Simulation summary

| formula | space group | system | theory | remark | highest optical phonon frequency at Γ [cm⁻¹] |
|---|---|---|---|---|---|
| cubic Sc₂CdGa | Fm-3m, #225 | cell parameters taken from Sc₂ZnGa | DFT (LDA) | without LO-TO splitting | 264 |
| rhombohedral BeCuAs | R-3m, #166 | - | DFT-PBEsol | without LO-TO splitting | 421 |
| cubic SrCaPtCu | F-43m, #216 | - | DFT-HSE06 | without LO-TO splitting | 178 |
| monoclinic K₅AuBr₄ | C2/m, #12 | - | PET-OMAD-S (machine-learned potential) | without LO-TO splitting | 128 |
| monoclinic SnSi₃Ge₄ | Pm, #6 | - | GFN1-xTB (tight binding) | without LO-TO splitting | 442 |
| Ca3PbO5 | P-43m | - | DFT-HSE06 | without LO-TO splitting | 627 |
| Li3Tl | Fm-3m | - | PET-OMAD-S (machine-learned potential) | without LO-TO splitting | 344 |
| hexagonal Ti₃ZnO | P6₃/mmc, #194 | - | DFT-PBEsol | without LO-TO splitting | 702 |